DFT results

When a free-standing wire, 0.99 nm across and running along [0001], of hexagonal Ru (P6<sub>3</sub>/mmc, no. 194) (24 atoms in one repeat length) is calculated with PBEsol on rescaled r2SCAN geometries (remark: functionals differ widely on its moments), the largest atomic magnetic moment is 0.41 μB, the lowest atomic magnetic moment (negative if opposed to the largest) is -0.41 μB and the net sum of the atomic magnetic moments (per 24-atom cell) is 0.00 μB.
We ran RPBE on rescaled r2SCAN geometries on an unsupported 1.76-nm-thick nanosheet with (111) faces, made of cubic Rh (Fm-3m, no. 225) (8 atomic planes, ordered array of 8 H adatoms per nm² on the upper surface) (remark: functionals differ widely on its moments) and found that its largest atomic magnetic moment is 0.00 μB.
When a free-standing 0.63 nm diameter [110] nanowire of Ir (Fm-3m) (6 atoms per repeat) is calculated with r2SCAN (remark: the relaxation wasn't fully converged; magnetic here, unlike the bulk, perhaps spuriously; functionals differ widely on its moments), the largest atomic magnetic moment is 0.65 μB, the lowest atomic magnetic moment (negative if opposed to the largest) is 0.20 μB and the net sum of the atomic magnetic moments (per 6-atom cell) is 2.52 μB.
When an unsupported 2.28-nm-thick nanosheet with (001) faces, made of tetragonal TaP (I4<sub>1</sub>md, no. 109) (16 atomic planes, top and bottom surfaces differ, upper one terminated by Ta) is calculated with RPBE on rescaled r2SCAN geometries (remark: functionals differ widely on its moments), the largest atomic magnetic moment is 0.48 μB, the lowest atomic magnetic moment (negative if opposed to the largest) is -0.02 μB and the net sum of the atomic magnetic moments (per 16-atom cell) is 0.48 μB.
When a free-standing wire, 0.79 nm across and running along [111], of cubic TiN (Fm-3m, no. 225) (38 atoms per unit cell, composition Ti<sub>19</sub>N<sub>19</sub>) is calculated with RPBE on rescaled r2SCAN geometries, the largest atomic magnetic moment is 0.37 μB, the lowest atomic magnetic moment (negative if opposed to the largest) is -0.02 μB and the net sum of the atomic magnetic moments (per 38-atom cell) is 4.07 μB.
When an unsupported 0.63-nm-thick nanosheet with (100) faces, made of cubic Mo (Im-3m, no. 229) (4 atomic planes, ordered array of 10.1 N adatoms per nm² on the upper surface) is calculated with RPBE on rescaled r2SCAN geometries (remark: functionals differ widely on its moments), the largest atomic magnetic moment is 0.22 μB, the lowest atomic magnetic moment (negative if opposed to the largest) is -0.01 μB and the net sum of the atomic magnetic moments (per 5-atom cell) is 0.31 μB.
When cleavage along the (0001) plane of hexagonal Co (P6<sub>3</sub>/mmc, no. 194) (cut across the 1.98 Å interlayer gap) is calculated with PBEsol, the largest atomic magnetic moment (at a rigid opening of 1.05 Å) is 1.76 μB, the largest atomic magnetic moment (at a rigid opening of 1.4 Å) is 1.77 μB, the largest atomic magnetic moment (at a rigid opening of 1.9 Å) is 1.76 μB, the largest atomic magnetic moment (at a rigid opening of 2.6 Å) is 1.75 μB, the largest atomic magnetic moment (at a rigid opening of 3.6 Å) is 1.75 μB and the largest atomic magnetic moment (rigidly separated, far apart) is 1.75 μB.
We ran PBEsol on rescaled r2SCAN geometries on an unsupported 1.75-nm-thick nanosheet with (100) faces, made of cubic CoSi (P2<sub>1</sub>3, no. 198) (32 atomic layers, both surfaces Co/Si-terminated and cleaved 0.87 Å above the next Co/Si layer) (remark: functionals differ widely on its moments) and found that its largest atomic magnetic moment is 0.00 μB.
We ran PBEsol on rescaled r2SCAN geometries on an unsupported 0.63-nm-thick nanosheet with (110) faces, made of cubic RuAl (Pm-3m, no. 221) (3 atomic planes, ordered array of 7.9 H adatoms per nm² on the upper surface) (remark: functionals differ widely on its moments) and found that its largest atomic magnetic moment is 0.00 μB.
We ran PBEsol on rescaled r2SCAN geometries on an unsupported 0.5-nm-thick nanosheet with (100) faces, made of tetragonal NbP (I4<sub>1</sub>md, no. 109) (3 monolayers) (remark: functionals differ widely on its moments) and found that its largest atomic magnetic moment is 0.24 μB, its lowest atomic magnetic moment (negative if opposed to the largest) is -0.01 μB and its net sum of the atomic magnetic moments (per 12-atom cell) is 0.50 μB.
When a free-standing wire, 0.61 nm across and running along [001], of tetragonal Al<sub>3</sub>Ti (I4/mmm, no. 139) (D022 structure, 16 atoms per repeat, as Al12Ti4) is calculated with PBEsol on rescaled r2SCAN geometries (remark: partly reconstructed from the ideal cut), the largest atomic magnetic moment is 0.65 μB, the lowest atomic magnetic moment (negative if opposed to the largest) is -0.01 μB and the net sum of the atomic magnetic moments (per 16-atom cell) is 1.75 μB.
We ran PBEsol on rescaled r2SCAN geometries on a free-standing wire, 1.07 nm across and running along [0001], of hexagonal TaN (P-6m2, no. 187) (24 atoms per unit cell, composition Ta<sub>12</sub>N<sub>12</sub>) (remark: functionals differ widely on its moments) and found that its largest atomic magnetic moment is 0.00 μB.